At the a learned potential level, a-Si0.59Al0.41OxNy (N/(N+O) = 0.17) shows a density of 2.620 g cm⁻³, a number density (ρN) of 78.225 atoms/nm³ and an average cation CN of 4.091. At the r2SCAN+rVV10 level, a-Ga29S12Te59 (remark: a learned potential made the glass) shows a density of 5.111 g cm⁻³, an E-modulus of 24.224 GPa, an average atomic coordination of 2.930, an average bond length of 2.618 angstrom and a ΔE_form of -0.263 eV per atom. According to r2SCAN+rVV10, a-HfO2-SiO2-Al2O3 (38.3 mol% SiO2 and 9.3 mol% Al2O3, balance HfO2) (remark: a learned potential made the glass) has a density of 5.942 g cm⁻³, an E-modulus of 113.139 GPa, a mean coordination of the cations of 5.198, an average bond length of 1.937 angstrom and a ΔE_form of -3.345 eV per atom. According to r2SCAN+rVV10, amorphous Al70Si25Zr5 oxide (remark: a learned potential made the glass) has a density of 3.02 g cm⁻³. According to DFT-r2SCAN, Co34Fe23P25Ta18 amorphous alloy (remark: a learned potential made the glass) has a density of 9.86 g cm⁻³. At the DFT-r2SCAN level, Co42Fe27Ni13Ta18 amorphous alloy (remark: a learned potential made the glass) shows a density of 10.735 g cm⁻³, an average atomic coordination of 12.56, an average bond length of 2.606 angstrom and a ΔE_form of 0.041 eV per atom. According to r2SCAN+rVV10, a-Si0.61Ba0.26La0.13OxNy (N/(N+O) = 0.13) (remark: a learned potential made the glass) has a density of 4.003 g cm⁻³, an E-modulus of 66.342 GPa, a mean coordination of the cations of 5.244, an average bond length of 2.218 angstrom and a ΔE_form of -2.942 eV per atom. At the r2SCAN+rVV10 level, a-Si0.59La0.21Al0.2OxNy (N/(N+O) = 0.58) (remark: a learned potential made the glass) shows a density of 3.920 g cm⁻³, an E-modulus of 146.258 GPa, a mean coordination of the cations of 4.702, an average bond length of 2.014 angstrom and a ΔE_form of -2.071 eV per atom. According to a learned potential, amorphous Si53Mg33Al14 oxide has a density of 2.533 g cm⁻³, a number density (ρN) of 75.869 atoms/nm³ and an average cation CN of 4.267. According to DFT-r2SCAN, B18Fe70P7Ta5 amorphous alloy (remark: a learned potential made the glass) has a density of 7.951 g cm⁻³, an average atomic coordination of 12.075, an average bond length of 2.499 angstrom and a ΔE_form of -0.059 eV per atom. According to r2SCAN+rVV10, a-In0.64Zn0.21Sn0.15O1.47 (remark: a learned potential made the glass) has a density of 6.628 g cm⁻³, an E-modulus of 106.560 GPa, a mean coordination of the cations of 5.374, an average bond length of 2.117 angstrom and a ΔE_form of -1.741 eV per atom. According to r2SCAN+rVV10, a-Al2O3-CaO (44.9 mol% Al2O3, balance CaO) (remark: a learned potential made the glass) has a density of 2.948 g cm⁻³, an E-modulus of 97.143 GPa, a mean coordination of the cations of 4.881, an average bond length of 2.066 angstrom and a ΔE_form of -3.275 eV per atom. According to r2SCAN+rVV10, amorphous Si75Al15Zr10 oxide (remark: a learned potential made the glass) has a density of 2.640 g cm⁻³, an E-modulus of 76.356 GPa, a mean coordination of the cations of 4.156, an average bond length of 1.691 angstrom and a ΔE_form of -3.046 eV per atom. According to r2SCAN+rVV10, a-In0.88Mg0.12O1.44 (remark: a learned potential made the glass) has a density of 6.601 g cm⁻³, an E-modulus of 115.857 GPa, a mean coordination of the cations of 5.545, an average bond length of 2.151 angstrom and a ΔE_form of -1.891 eV per atom. At the r2SCAN+rVV10 level, a-ZnO-Ga2O3-In2O3-SnO2 (29.3 mol% SnO2, 18 mol% Ga2O3 and 15.3 mol% In2O3, balance ZnO) (remark: a learned potential made the glass) shows a density of 6.046 g cm⁻³, an E-modulus of 112.992 GPa, a mean coordination of the cations of 4.992, an average bond length of 2.024 angstrom and a ΔE_form of -1.782 eV per atom. At the r2SCAN+rVV10 level, melt-quenched amorphous Ta<sub>0.87</sub>Si<sub>0.13</sub>O<sub>2.43</sub> (remark: a learned potential made the glass) shows a density of 6.839 g cm⁻³, an E-modulus of 91.308 GPa, a mean coordination of the cations of 5.391, an average bond length of 1.922 angstrom and a ΔE_form of -3.005 eV per atom.